Q: What does r2SCAN+rVV10 give for a single W atom adsorbed on Ru(0001) at a biaxial strain of −1.5%?
A: The adatom–Ru bond length (shortest) at the lowest-barrier diffusion transition state is 2.26 angstrom, the adatom height at the transition state of the easiest hop, relative to the clean surface's outermost atom is 1.77 angstrom, the Bader charge in the transition state (TS) of the easiest hop is 0.48 e and the unsigned Hirshfeld spin moment of the adatom in the transition state for the easiest hop is 0.00 Bohr magnetons.